DFT results

At the GGA-PBE level, ordered GaTe0.5Se0.5 [P4/mbm] shows a density ρ of 5.463 g/cm^3, a mean distance to the closest neighbouring atom of 2.662 Å, an a-axis length of 8.023 Å and a length of lattice vector c of 6.536 Å.
At the PET-OMAD-S (machine-learned potential) level, AuIn4 [C2/m] (-1% (100) biaxial strain) shows a strain energy per atom of 0.590 meV atom⁻¹ and a half-trace of the in-plane stress tensor (compression negative) of -0.396 GPa.
According to MS2, scandium aluminate [I4/mcm] has an electron effective mass m* of 1.21 m₀.
At the GGA-PBEsol level, ordered Sn0.7Si0.3 [Imm2] (-2% (001) biaxial strain) shows a d_max from Sn to its first coordination shell of 3.253 Å and a lattice strain Δd/d_0 of the (001) planes of 2.416 %.
According to LDA, VNiSi [F-43m] has a DOS within ~0.2 eV of E_F of 1.421 states/eV per atom, a Fermi velocity averaged over the Fermi surface of 1.499 10⁵ m/s, a spin polarization near the Fermi level of 64.70 % and a largest local spin magnetic moment μ_spin of 0.562 μ_B.
According to PBE+D3(BJ), LiBiCl4 [C2/m] has an avg. NN distance at the Li site (6 neighbors) of 2.618 Å.
At the GFN1-xTB (tight binding) level, W2SSe3 [P21/m] shows a V/N of 18.4 Å³ per atom.
According to PET-MAD-S 1.6 (machine-learned potential), In2Ga2Sb3F3 [R3] (remark: without LO-TO splitting) has a top zone-centre optical mode of 399 1/cm.